DFT results

| Crystal | Case | Method | Remark | Result |
|---|---|---|---|---|
| Pca2₁ ZrO2 with Y on 6.25% and Ta on 6.25% of the cation sites | stress-free, one quasi-random Zr28Y2Ta2O64 cell, single domain, axis 1 the long one and 3 along the polarization as counted from fluorite | hybrid DFT (HSE06) | not checked against measurements | 33 component of the piezoelectric stress tensor e -1.43 C/m²; 31 component of the piezoelectric stress tensor e -2.13 C/m²; 32 component of the piezoelectric stress tensor e -1.78 C/m²; 15 component of the piezoelectric stress tensor e -0.33 C/m²; 24 component of the piezoelectric stress tensor e 0.67 C/m² |
| wurtzite-type GaN with magnesium substituted on 12.5% and silicon on 12.5% of the cation sites | stress-free, one quasi-random Ga36Mg6Si6N48 cell, single domain | DFT-LDA | not checked against measurements | 33 component of the piezoelectric stress tensor e 0.93 C/m²; 31 component of the piezoelectric stress tensor e -0.47 C/m²; 15 component of the piezoelectric stress tensor e -0.33 C/m²; piezoelectric stress constant e31,f of a clamped thin film -0.73 C/m² |
| Nb-doped polar orthorhombic (Pca2_1) ZrO2 with Nb on 12.5% of the cation sites and compensating vacancies on 3.12% of the cation sites | stress-free, one quasi-random Zr27Nb4O64 cell, single domain, axis 1 the long one and 3 along the polarization as counted from fluorite | hybrid DFT (HSE06) | not checked against measurements | 33 component of the piezoelectric stress tensor e -1.92 C/m²; 31 component of the piezoelectric stress tensor e -3.86 C/m²; 32 component of the piezoelectric stress tensor e -2.61 C/m²; 15 component of the piezoelectric stress tensor e -0.54 C/m²; 24 component of the piezoelectric stress tensor e 0.42 C/m² |
| wurtzite AlN with Mg on 25% of the cation sites and Ta on 12.5% of the cation sites | (0001) film at +3% biaxial strain, one quasi-random Al30Mg12Ta6N48 cell, single domain | r2SCAN+rVV10 | not checked against measurements; functionals disagree widely | 33 component of the piezoelectric stress tensor e 3.35 C/m² |
| cation-deficient wurtzite ZnO with 6.25% of cation sites vacant to compensate Al on 12.5% of cation sites | stress-free, one quasi-random Zn39Al6O48 cell, single domain | hybrid DFT (HSE06) | not checked against measurements | 33 component of the piezoelectric stress tensor e 1.18 C/m²; 31 component of the piezoelectric stress tensor e -0.55 C/m²; 15 component of the piezoelectric stress tensor e -0.39 C/m²; piezoelectric stress constant e31,f of a clamped thin film -1.10 C/m² |
| Ce-substituted Pca2₁ ZrO2, 3.12% of cation sites | stress-free, one quasi-random Zr31CeO64 cell, single domain, axis 1 the long one and 3 along the polarization as counted from fluorite | DFT-LDA | not checked against measurements | 33 component of the piezoelectric stress tensor e -1.86 C/m²; 31 component of the piezoelectric stress tensor e -1.17 C/m²; 32 component of the piezoelectric stress tensor e -1.73 C/m²; 15 component of the piezoelectric stress tensor e -0.16 C/m²; 24 component of the piezoelectric stress tensor e 0.78 C/m² |
| wurtzite-type ZnO with sodium substituted on 4.17% and indium on 4.17% of the cation sites | stress-free, one quasi-random Zn44Na2In2O48 cell, single domain | hybrid DFT (HSE06) | not checked against measurements | 33 component of the piezoelectric stress tensor e 1.23 C/m²; 31 component of the piezoelectric stress tensor e -0.56 C/m²; 15 component of the piezoelectric stress tensor e -0.43 C/m²; piezoelectric stress constant e31,f of a clamped thin film -1.19 C/m² |
| Pca2₁ Hf0.5Zr0.5O2 with La on 6.25% and P on 6.25% of the cation sites | stress-free, one quasi-random Hf14Zr14La2P2O64 cell, single domain, axis 1 the long one and 3 along the polarization as counted from fluorite | DFT (r2SCAN) | not checked against measurements; the polar phase is strongly distorted; a more distorted form of the stress-free polar phase is lower; functionals disagree widely | 33 component of the piezoelectric stress tensor e -0.34 C/m² |
| wurtzite GaN with Li on 4.17% of the cation sites and Hf on 8.33% of the cation sites | stress-free, one quasi-random Ga42Hf4Li2N48 cell, single domain | DFT (PBEsol) | not checked against measurements | 33 component of the piezoelectric stress tensor e 0.98 C/m²; 31 component of the piezoelectric stress tensor e -0.44 C/m²; 15 component of the piezoelectric stress tensor e -0.28 C/m²; piezoelectric stress constant e31,f of a clamped thin film -0.75 C/m² |
| ZnS (wurtzite) | stress-free, single domain | hybrid DFT (HSE06) | not checked against measurements | 33 component of the piezoelectric stress tensor e 0.16 C/m²; 31 component of the piezoelectric stress tensor e -0.13 C/m²; 15 component of the piezoelectric stress tensor e -0.10 C/m²; piezoelectric stress constant e31,f of a clamped thin film -0.18 C/m² |
| polar orthorhombic ZrO2 (No. 29) with 3.12% of the anions replaced by N and 1.56% of the O sites vacant to balance charge | (001) film at 0% biaxial strain, Zr32O61N2 cell, single domain, axis 1 the long one and 3 along the polarization as counted from fluorite | DFT (PBEsol) | not checked against measurements | 33 component of the piezoelectric stress tensor e -1.19 C/m²; 31 component of the piezoelectric stress tensor e -1.24 C/m²; 32 component of the piezoelectric stress tensor e -1.56 C/m²; 15 component of the piezoelectric stress tensor e -0.19 C/m²; 24 component of the piezoelectric stress tensor e 0.74 C/m² |
| yttrium-doped HfO2 in the polar Pca2_1 phase, Y on 6.25% of cation sites with compensating V_O on 1.56% of O sites | (001) film at -2% biaxial strain, one quasi-random Hf30Y2O63 cell, single domain, axis 1 the long one and 3 along the polarization as counted from fluorite | DFT (PBEsol) | not checked against measurements | 33 component of the piezoelectric stress tensor e -0.75 C/m²; 31 component of the piezoelectric stress tensor e -0.65 C/m²; 32 component of the piezoelectric stress tensor e -1.39 C/m²; 15 component of the piezoelectric stress tensor e 0.02 C/m²; 24 component of the piezoelectric stress tensor e 0.79 C/m² |